{"compound": "Hf2TiGeO8", "space_group": "C222", "system": "on the lattice of Hf2SnGeO8", "method": "DFT-r2SCAN", "average ε∞": 4.441, "polarization-averaged long-wavelength refractive index": 2.107}